Computed values

Re-doped 2H-MoS₂ (P63/mmc, 12.5% of Mo sites substituted, 2.3×10²¹ cm⁻³), ordered uncharged dopants in a bulk layered crystal, r2SCAN+rVV10-optimized lattice of the undoped material, spin-orbit effects ignored; TASK on r2SCAN+rVV10 geometries (remark: not checked against measurements); electron–dopant coupling strength (RMS matrix element × cell volume, Δk = 1.14 Å⁻¹, 0.02 eV from the CB edge): 19 eV Å³
hydroxylated bixbyite In₂O₃(111) surface with 3.4 bridging OH/nm², band of the antisymmetric C-H stretch of CH3 bonded to Si (6 modes per cell) at the reacting site after the step O-H* + SiMe3(NMe2) → O-SiMe3* + HNMe2, cell covering 1.8 square nanometres; r2SCAN+rVV10 (remark: the product may have lower forms); average length of the bonds undergoing the stretching vibration: 1.096 Å
breaking of the Si-O bond of Si(OH)₃-OH with HF as the aqueous etchant, associative attack at 1 molar etchant, with 3 more water molecules included explicitly; ωB97M-V/C-PCM//B3LYP-D4 (remark: this method missed its lab check; in ωB97M-V/SMD it lies below a neighboring minimum, so is no barrier from that side); Gibbs free energy change from the isolated reactants to the second transition state (hydrogen transfer) at 25 °C: 31.8 kJ/mol
step acac → CH₃C(O)CC(CH₃)O + H with all species adsorbed on iridium (211), acac: acetylacetonate; rev-vdW-DF2 (remark: this method missed its lab check); E_a from the adsorbed reactant: 0.55 eV
rutile stannic oxide, gallium at the tin position (GaSn); r2SCAN; number of unpaired spins in charge state +1: 0.0; number of unpaired spins in charge state 0: 1; number of unpaired spins in charge state -1: 0.0
bare W(100), one impact of a neutral 25 eV He atom, incident along the normal, on a line that passes 1.36 Å from W at the top and 1.23 Å from W 1.5 Å below the top, slab at 0 K, depths below the host's highest atom, negative above it; r2SCAN molecular dynamics (remark: one trajectory, not a mean); kinetic energy of the projectile at t = 67.2 fs: 21.70 eV
the aqueous cleavage of the Zr-O bond of Zr(OH)2F-OZr(OH)3 (a cluster model of ZrO2) by F⁻, 3 further explicit waters, etchant at 1 mol/L, a path on which the metal first binds the new group; B3LYP-D4/C-PCM (remark: this method missed its lab check; the metal has fewer neighbors than in many solids, so may react far more easily than its film; the metal may hold too few waters; ωB97M-V's barriers on metals are below measured ones; forms with a further bridge, which can be much lower, were left out); Gibbs free energy at 25 °C of the upper point relative to the lower point (points taken from the ωB97M-V barrier): 55.9 kJ/mol
amorphous SiO2 with 4.1 OH per nm², Sn atom (in a molecule with no bond to the surface; bonded to 4 N) of intact adsorbed Sn(NMe2)4, coverage 0.69 per nm²; r2SCAN on r2SCAN+rVV10 geometries (remark: one small patch, and a learned potential made the glass; the surface is metastable, as it has a lower form; at best metastable, as a reacted form is lower); Bader charge on Sn in the ground state: 2.08 e; Bader charge of Sn with the core hole (hole charge included): 2.27 e; number of electrons gained by the adsorbate on core-hole formation from Bader analysis, which overestimates the charge transfer: 0.08
wurtzite AlN alloyed with Y at 25% of the cation sites, no applied stress, one SQS realization with cell contents Al₃₆Y₁₂N₄₈; r2SCAN+rVV10; effective coordination number of Al: 3.9; mean interatomic distance from Al to its bonded neighbors: 1.914 Å; effective coordination number of Y: 4.1; mean interatomic distance from Y to its bonded neighbors: 2.224 Å; effective coordination number of N: 3.5; mean interatomic distance from N to its bonded neighbors: 1.943 Å
Si-N bond breaking by H2O (NH₃-assisted, aqueous, Si3N4 cluster model Si(NH₂)₃-NHSiH₃), associative attack at 1 molar etchant, with 3 more water molecules included explicitly; ωB97M-V/C-PCM//B3LYP-D4 (remark: this method missed its lab check; the change with temperature is unreliable; ωB97M-V's Si-N barriers are far below those from measured etch rates); decadic logarithm of the Eyring–Polanyi rate per bond in s⁻¹ at 80 °C with etchant at 1 mol dm⁻³: -1.9
polar orthorhombic (Pca21) HfO2 with Cd on 6.25% of the cation sites and compensating vacancies on 3.12% of the O sites, stress-free, one quasi-random Hf30Cd2O62 cell, uniform polarization reversal with the polar and spacer layers swapping roles; PBEsol (remark: the same calculation in r2SCAN+rVV10 missed its lab check; real films switch at far lower fields); intrinsic coercive field from the maximum slope of the switching path, forward: 13.5 MV/cm; intrinsic coercive field from the maximum slope of the switching path, backward: 8.0 MV/cm
Mo(C₆H₆)₂* → Mo(C₆H₆)* + C₆H₆* on Mo(321); harmonic transition-state theory on optB88-vdW//rev-vdW-DF2 (remark: the same calculation in rev-vdW-DF2 missed its lab check on barriers; DFT didn't follow the whole path); log10 k_fwd (s⁻¹) at 200 °C: 10.5; log10 k_fwd (s⁻¹) at 300 °C: 10.7; log10 k_fwd (s⁻¹) at 400 °C: 10.9; log₁₀(k_−1/s⁻¹), reverse step, per site with θ = 1 for each reacting adsorbate, T = 300 °C: 0.8; reactive sticking coefficient at 300 °C (log10): 0.0